DFT results

Q: What does r²SCAN+rVV10 shifted to the HSE06 gap give for NaGaSn₂Br₆ (#146)?
A: The photon energy at which the direct absorption coefficient reaches 1 μm⁻¹ is 3.08 eV, the calculated onset–gap separation (E_onset − E_gap) is 0.04 eV, the photon energy at which the direct absorption coefficient reaches 10 μm⁻¹ is 3.46 eV, the optical absorption coefficient for vertical transitions at a wavelength of 589 nm is 0.00 per μm and the maximum theoretical PV efficiency for a 0.5-micrometer-thick absorber (direct absorption only) is 3.6 %.